Calculated properties

HSE06 ΔSCF on r2SCAN+rVV10 geometries gives a surface N atom (bonded to 2 H and Si, and to Ga of the adsorbate; donating an H bond to N; level with the adsorbate-free surface's top heavy atom) beside the adsorbed product of the step N-GaMe2* + NH3 → N-GaMe(NH2)* + CH4 (earlier: GaMe3 binds at N-H and loses Me as CH4) on β-Si3N4 (0001) with surface densities of 6.0 nm⁻² for NH2 and 6.0 nm⁻² for NH (adsorption density 0.67 nm⁻²) (remark: its lab check passed, but had no case like this; the product may have lower forms) a N 1s core ionization energy (relative to the vacuum level of the surface with no adsorbate, calibrated using one experimental peak) of 403.07 eV and a nitrogen 1s core-electron binding energy shift (ΔCEBE) from the same level in the substrate of 2.63 eV.